Simulation summary

* slab model of the orthorhombic Pca21 HfO2 (001) surface (free-standing, 12 cation layers), polar axis c, with 2 H2O taken up on each face and 1 × (H⁺ taken off on the positive face and H⁺ added on the negative face) per 26 Å² cell: r²SCAN+rVV10 (remark: not checked against measurements) ⟨d_bond⟩ in cation layer 1 from the P+ face 2.128 Å, ⟨d_bond⟩ in cation layer 2 from the P+ face 2.132 Å, ⟨d_bond⟩ in cation layer 3 from the P+ face 2.132 Å, ⟨d_bond⟩ in cation layer 4 from the P+ face 2.132 Å, ⟨d_bond⟩ in cation layer 5 from the P+ face 2.132 Å, ⟨d_bond⟩ in cation layer 6 from the P+ face 2.132 Å
* w-GaN, stress-free, single domain: DFT-PBEsol (remark: not checked against measurements) piezoelectric strain coefficient d33 2.7 pm/V, piezoelectric strain coefficient d31 -1.4 pm/V, piezoelectric strain coefficient d15 -3.2 pm/V, clamped-film piezoelectric coefficient d33,f along c 1.96 pm/V